DFT results

Task: estimate the r2SCAN meta-GGA result for Sc2NiB6 [Pbam].
Answer: states at the Fermi level 0.33 per eV per atom

Q: What does r2SCAN meta-GGA give for Ni₅Zn [P6̄2m]?
A: The states at the Fermi level is 1.34 per eV per atom.

Task: estimate the r2SCAN meta-GGA result for LaMgAuSn [F4̄3m].
Answer: states at the Fermi level 0.16 per eV per atom

Q: What does r2SCAN meta-GGA give for Nb₃GaN [Cmcm]?
A: The states at the Fermi level is 0.45 per eV per atom.